{"compound": "Cd1 Mg1 Se2", "space_group": "Pmc2_1", "system": "300 K", "method": "r2SCAN+rVV10", "median phonon mean free path for heat conduction [nm]": 76, "median speed of heat-carrying phonons [km/s]": 1.7, "median heat-carrier lifetime [ps]": 42}
{"compound": "O8 P2 Sr1 Zr1", "space_group": "P-1", "system": "300 K", "method": "DFT-r2SCAN", "median phonon mean free path for heat conduction [nm]": 12, "median speed of heat-carrying phonons [km/s]": 3.0, "median heat-carrier lifetime [ps]": 4.1}
{"compound": "O6 Ta2 V1", "space_group": "P4_2/mnm", "system": "300 K", "method": "r2SCAN+U", "median phonon mean free path for heat conduction [nm]": 35, "median speed of heat-carrying phonons [km/s]": 2.9, "median heat-carrier lifetime [ps]": 11}
{"compound": "Ca3 O6 Rh1 Y1", "space_group": "R-3c", "system": "600 K", "method": "DFT-r2SCAN", "median phonon mean free path for heat conduction [nm]": 5.1, "median speed of heat-carrying phonons [km/s]": 3.2, "median heat-carrier lifetime [ps]": 1.4}
{"compound": "trirutile Cr2TeO6", "system": "300 K", "method": "r2SCAN+U", "median phonon mean free path for heat conduction [nm]": 130, "median speed of heat-carrying phonons [km/s]": 4.2, "median heat-carrier lifetime [ps]": 26}
{"compound": "wurtzite ZnS", "space_group": "P63mc", "system": "at 600 K", "method": "DFT-r2SCAN", "median phonon mean free path for heat conduction [nm]": 140, "median speed of heat-carrying phonons [km/s]": 2.7, "median heat-carrier lifetime [ps]": 44}
{"compound": "InVO4", "space_group": "Cmcm", "system": "at 300 K", "method": "DFT-r2SCAN", "median phonon mean free path for heat conduction [nm]": 79, "median speed of heat-carrying phonons [km/s]": 2.9, "median heat-carrier lifetime [ps]": 27}
{"compound": "Ac1 Br1 Cl1 F1", "space_group": "R3m", "system": "600 K", "method": "r2SCAN+rVV10", "median phonon mean free path for heat conduction [nm]": 8.6, "median speed of heat-carrying phonons [km/s]": 2.2, "median heat-carrier lifetime [ps]": 3.1}
{"compound": "Cr1 Cu2 Ga1 O4", "space_group": "P-3m1", "system": "300 K", "method": "r2SCAN+U", "median phonon mean free path for heat conduction [nm]": 170, "median speed of heat-carrying phonons [km/s]": 3.6, "median heat-carrier lifetime [ps]": 42}
{"compound": "Ca1 F6 Sn2", "space_group": "C2/c", "system": "300 K", "method": "DFT-r2SCAN", "median phonon mean free path for heat conduction [nm]": 9.3, "median speed of heat-carrying phonons [km/s]": 1.7, "median heat-carrier lifetime [ps]": 5.0}
{"compound": "lithium magnesium germanate", "space_group": "Pmn2_1", "system": "600 K", "method": "DFT-r2SCAN", "median phonon mean free path for heat conduction [nm]": 20, "median speed of heat-carrying phonons [km/s]": 3.4, "median heat-carrier lifetime [ps]": 5.8}
{"compound": "SiSe", "space_group": "Cmc21", "system": "at 300 K", "method": "r2SCAN+rVV10", "median phonon mean free path for heat conduction [nm]": 26, "median speed of heat-carrying phonons [km/s]": 3.1, "median heat-carrier lifetime [ps]": 9.2}
{"compound": "Ca3 Fe1 N3", "space_group": "P6_3/m", "system": "300 K", "method": "DFT-r2SCAN", "median phonon mean free path for heat conduction [nm]": 37, "median speed of heat-carrying phonons [km/s]": 3.7, "median heat-carrier lifetime [ps]": 8.3}
{"compound": "B6 Mn1 O18 Sr6 Y1", "space_group": "P-1", "system": "300 K", "method": "r2SCAN+U", "median phonon mean free path for heat conduction [nm]": 23, "median speed of heat-carrying phonons [km/s]": 2.9, "median heat-carrier lifetime [ps]": 5.2}
{"compound": "Al1 In1 S2 Se1", "space_group": "Cmc2_1", "system": "600 K", "method": "r2SCAN+rVV10", "median phonon mean free path for heat conduction [nm]": 32, "median speed of heat-carrying phonons [km/s]": 2.2, "median heat-carrier lifetime [ps]": 13}
{"compound": "Ag1 Ni2 O6 Te1", "space_group": "P1", "system": "300 K", "method": "r2SCAN+U", "median phonon mean free path for heat conduction [nm]": 44, "median speed of heat-carrying phonons [km/s]": 3.0, "median heat-carrier lifetime [ps]": 12}